{"compound": "O-precovered Ru(0001) (0.25 ML, hcp sites, 2×2)", "system": "C atom (bonded to 3 H and C) of intact adsorbed butanal, coverage 0.99 per nm²", "method": "r²SCAN+rVV10", "bond length C-H [Å]": 1.09, "bond length C-C [Å]": 1.52, "height above the adsorbate-free surface's top heavy atom [Å]": 2.6}
{"compound": "hexagonal cobalt", "space_group": "P63/mmc, no. 194", "system": "Mn substituting for Co at the basal ⟨a⟩ edge dislocation, Burgers vector 1/3⟨11-20⟩, line along ⟨1-100⟩, glide plane (0001), one defect per 8.7 Å of line", "method": "RPBE", "remark": "the guest's moment changes sign between sites or methods", "Hirshfeld moment of Mn (in the bulk) [μB]": 2.95}
{"compound": "gas-phase reaction Pt(acac)2 → Pt(acac) + acac", "system": "acac: acetylacetonate", "method": "ωB97M(2)//PBE0-D3(BJ)", "remark": "not checked against measurements", "reaction enthalpy at 298 K [kJ/mol]": 480.4}
{"compound": "gas-phase reaction SnH3Cl → SnH2 + HCl", "method": "CCSD(T)//PBE0-D3(BJ)", "remark": "not checked against measurements", "activation enthalpy at 298 K (one step) [kJ/mol]": 199.1}
{"compound": "reaction SiI* + H* → HI* + Si* on Si-terminated tetragonal MoSi2(112) precovered with 7.3 Si per nm²", "system": "1.24 nm² cell", "method": "RPBE//rev-vdW-DF2", "remark": "not checked against measurements; the surface itself rearranges; the layer rearranges into a lower form than its reference; an adsorbed state may be short-lived; the search may have missed a lower arrangement of the layer", "reaction energy (each species adsorbed separately) [eV]": 1.27}
{"compound": "gas-phase dissociative ionization e⁻ + GeH3(NHtBu) → GeH3 + NHtBu⁺ (rearranged) + 2 e⁻", "method": "PBE0-D3(BJ)//ωB97X-D3(BJ)", "remark": "not checked against measurements", "thermochemical threshold energy at 0 K [eV]": 8.11}
{"compound": "alpha-Ga2O3", "space_group": "R-3c", "system": "Hf on Ga's site", "method": "DD-RSH-CAM + a hydrogenic model with r²SCAN's band mass", "remark": "spin-orbit coupling matters here, and is left out; less sure for a partly filled d or f shell; the host's gap may be too wide; this method missed its lab check", "transition level above valence band (+1/0) [eV]": 5.89, "transition level below conduction band (+1/0) [eV]": 0.02}
{"compound": "B2 LaMg", "space_group": "Pm-3m, no. 221", "system": "r2SCAN structure", "method": "LAK", "product ρλ of resistivity and mean free path (constant mean free path) [×10⁻¹⁶ Ω m²]": 16.1}
{"compound": "the gas-phase ligand exchange Ni(CH2CHCH2)Cp + Al(CH3)2Cl → NiCpCl + Al(CH2CHCH2)(CH3)2", "method": "collision-limit rate theory on r²SCAN-D4//ωB97X-D3(BJ)", "remark": "not checked against measurements; no saddle was found, and the real rate may be far lower; one step's saddle wasn't found in DFT; needs a change of spin, so may be far slower", "log10 of an upper bound on the rate constant in cm³ molecule⁻¹ s⁻¹ (100 °C, triplet path, high-pressure limit)": -25.2, "log10 of an upper bound on the rate constant in cm³ molecule⁻¹ s⁻¹ (200 °C, triplet path, high-pressure limit)": -21.7, "log10 of an upper bound on the rate constant in cm³ molecule⁻¹ s⁻¹ (300 °C, triplet path, high-pressure limit)": -19.3, "log10 of an upper bound on the rate constant in cm³ molecule⁻¹ s⁻¹ (400 °C, triplet path, high-pressure limit)": -17.7}
{"compound": "fluorosilicate glass (SiOF) with 7% F (modelled as Si36F8O68)", "system": "reaction Si-O + NH3 → Si-NH2 + H-O of one molecule with one Si-O bond, mean over 3 typical bonds", "method": "r²SCAN on r²SCAN+rVV10 geometries", "remark": "the same calculation in r2SCAN+rVV10 missed its lab check on reaction energies; the glass is a bond-switching model", "reaction energy (from the free gas and the empty glass, negative if favourable) [eV]": 1.00}
{"compound": "baddeleyite-type hafnium dioxide", "system": "C_O-S_O associate, charge +4, at a 3-fold site of O, C1 symmetry, local vibrational mode: the highest of 3, mainly a stretch of O-C", "method": "HSE06 at r²SCAN's lattice", "remark": "its lab check passed, but had no case like this", "harmonic wavenumber [cm-1]": 1382}
{"compound": "gaseous Hf(O)H2", "system": "name: dihydridooxohafnium", "method": "ωB97M-V//ωB97X-D3(BJ)", "remark": "not checked against measurements", "vertical ionization energy [eV]": 10.51, "adiabatic ionization energy (the cation is rearranged) [eV]": 7.33, "vertical electron affinity [eV]": 1.31, "adiabatic electron affinity [eV]": 1.35, "anion vertical detachment energy [eV]": 1.48}